{"formula": "tetragonal ScAu₂Sb", "sg": "P4/mmm", "xc": "DFT (r2SCAN)", "imaginary part of the interband dielectric function at 0.5 eV": 58, "imaginary part of the interband dielectric function at 0.75 eV": 45, "imaginary part of the interband dielectric function at 1 eV": 44, "imaginary part of the interband dielectric function at 1.25 eV": 30, "imaginary part of the interband dielectric function at 1.5 eV": 25, "imaginary part of the interband dielectric function at 2 eV": 18}
{"formula": "Ti6Rh5Au", "sg": "Immm", "xc": "DFT (r2SCAN)", "mean Ti Bader volume [Å3]": 9.9, "mean Rh Bader volume [Å3]": 19.8, "mean Au Bader volume [Å3]": 21.7}
{"formula": "rhombohedral RbCeIn₂I₆", "sg": "R3", "xc": "r2SCAN+U shifted to the HSE06 gap", "static refractive index n(0)": 1.94, "clamped-ion dielectric permittivity ε(∞)": 3.75, "index of refraction at 589 nm": 2.01, "zero-frequency electronic birefringence Δn(0)": 0.020, "birefringence Δn at 589 nm": 0.027, "Abbe's number": 17}
{"formula": "triclinic Sc₁₂Ir₃Br₁₆", "sg": "P1̄", "xc": "hybrid DFT (HSE06)", "calculated smallest valence-to-conduction band separation at the same k-point [eV]": 0.21}
{"formula": "tetragonal Mn₃Pd₄Al", "sg": "I4/mmm", "xc": "DFT (r2SCAN)", "formation energy from the elements [eV atom⁻¹]": -0.6}
{"formula": "rhombohedral CaB₂S₄", "sg": "R3̄", "xc": "DFT (r2SCAN)", "r2SCAN gap without SOC [eV]": 3.19}
{"formula": "monoclinic ZnCoF₅", "sg": "P2₁/c", "xc": "r2SCAN+U", "formation energy from the elements [eV atom⁻¹]": -2.3}
{"formula": "monoclinic CaCu₂V₂O₈", "sg": "P2₁/c", "xc": "r2SCAN+U", "mean atomic volume [Å^3/atom]": 13}
{"formula": "Au3Ga", "sg": "Imm2", "xc": "DFT (r2SCAN)", "imaginary part of the interband dielectric function at 3 eV": 8.8, "imaginary part of the interband dielectric function at 5 eV": 5.3}
{"formula": "MgVF4", "sg": "Cmmm", "xc": "r2SCAN+U", "mean-field estimate of the ordering temperature [K]": 117, "θCW [K]": -117, "spin-wave bandwidth [meV]": 20, "maximum magnon velocity [km/s]": 9.4, "spin-wave velocity along the slowest direction [km/s]": 0.23}
{"formula": "orthorhombic RbPbScF₆", "sg": "Imma", "xc": "DFT (r2SCAN)", "me* (DOS) [m0]": 0.90, "conduction-band effective DOS at 300 K [per cm³]": 2.1e+19, "gap to the next-higher conduction band [eV]": 0.78, "valence-band hole effective mass [m0]": 2.5, "hole density-of-states effective mass [m0]": 4.8, "VB effective density of states at 300 K [per cm³]": 2.7e+20}
{"formula": "monoclinic Ca₄O₃F₂", "sg": "C2/m", "xc": "DFT (r2SCAN)", "mean atomic volume [Å^3/atom]": 15}
{"formula": "monoclinic SrHfS₃", "sg": "C2/m", "xc": "DFT (r2SCAN)", "mean Bader effective charge QB of Sr [e]": 1.54, "mean Bader effective charge QB of Hf [e]": 2.26, "mean Bader effective charge QB of S [e]": -1.27}
{"formula": "tetragonal Y₃ZrAg₂", "sg": "P4/mmm", "xc": "DFT (r2SCAN)", "Y 4d PDOS at EF (states/eV/Y atom)": 0.83, "Zr 4d PDOS at EF (states/eV/Zr atom)": 1.07, "Ag 4d PDOS at EF (states/eV/Ag atom)": 0.052}
{"formula": "monoclinic Cs₄GaBr₇", "sg": "C2", "xc": "r2SCAN+rVV10", "hull distance [meV atom⁻¹]": 84, "cohesive energy [eV atom⁻¹]": 3.03, "theoretical density [g/cm³]": 3.96}
{"formula": "orthorhombic Ca₃Ag₂Sn₃", "sg": "Cmcm", "xc": "DFT (r2SCAN)", "mean Ca Bader volume [Å3]": 15.5, "mean Ag Bader volume [Å3]": 27.5, "mean Sn Bader volume [Å3]": 35.9}